{"formula": "W2Pt2S3Se5", "sg": "Pm", "xc": "rev-vdW-DF2", "volume per atom [Å³/atom]": 20.3}
{"formula": "Ga2In2P3As", "sg": "Cmm2", "case": "P1 order", "xc": "HSE", "volume per atom [Å³/atom]": 23.5}
{"formula": "GeSi8C", "sg": "R3m", "xc": "r²SCAN", "DOS within ~0.2 eV of E_F [states/eV per atom]": 0.036, "Hill shear modulus [GPa]": 66.10, "Young's modulus (Voigt–Reuss–Hill average) [GPa]": 162.9, "c11 [GPa]": 181.8, "c12 [GPa]": 61.48, "c13 [GPa]": 47.29}
{"formula": "C14H14N4O4", "sg": "P-1", "case": "+1.5% biaxial strain in the (001) plane", "xc": "r²SCAN+D3(BJ)", "length of lattice vector a [angstrom]": 4.704, "unit-cell parameter b [angstrom]": 8.727, "c-axis length [angstrom]": 8.700, "density ρ [g/cc]": 1.509, "mean nearest-neighbor separation [angstrom]": 1.135, "shortest bond length from N to its first coordination sphere [angstrom]": 1.253}
{"formula": "Ba2NiGe2O7", "sg": "P-421m", "xc": "r²SCAN", "highest spin magnetic moment among all atomic sites [μB]": 1.632}
{"formula": "CdSrPBr", "sg": "R3m", "xc": "GGA-PBEsol", "c11 [GPa]": 80.37, "c12 [GPa]": 22.71, "c13 [GPa]": 7.10, "c33 [GPa]": 23.59, "c44 [GPa]": -0.76}
{"formula": "HfZr2STe5", "sg": "Cm", "case": "+1% biaxial strain in the (001) plane", "xc": "r²SCAN+D3(BJ)", "length of lattice vector a [angstrom]": 15.17, "unit-cell parameter b [angstrom]": 3.949, "c-axis length [angstrom]": 9.524, "density ρ [g/cc]": 6.312, "mean nearest-neighbor separation [angstrom]": 2.771, "shortest bond length from Te to its first coordination sphere [angstrom]": 2.865}
{"formula": "SrPt2SiGe", "sg": "I4mm", "xc": "GGA-PBEsol", "volume per atom [Å³/atom]": 18.9}
{"formula": "CdZn4S2Se3", "sg": "R3m", "xc": "HSE", "volume per atom [Å³/atom]": 22.9}
{"formula": "C6H8O4", "sg": "P1", "case": "at 4 GPa", "xc": "PBEsol+D3(BJ)", "remark": "doubtful: the cell's symmetry or starting geometry may have kept it from a lower structure", "hole effective mass (harmonic mean over directions) [mₑ]": 4.207}
{"formula": "Fe3PtNi4", "sg": "Pmmm", "case": "-0.5% uniaxial strain along [100]", "xc": "GGA-PBEsol", "DOS within ~0.2 eV of E_F [states/eV per atom]": 0.871, "electron spin polarization in an energy window around E_F [%]": -56.98, "highest spin magnetic moment among all atomic sites [μB]": 2.826, "E_strained − E_unstrained [meV per atom]": 0.332, "stress along the uniaxial loading direction (positive for tension) [GPa]": -1.575}
{"formula": "Hf6NiGa2", "sg": "P-62m", "xc": "AM05", "DOS within ~0.2 eV of E_F [states/eV per atom]": 1.023}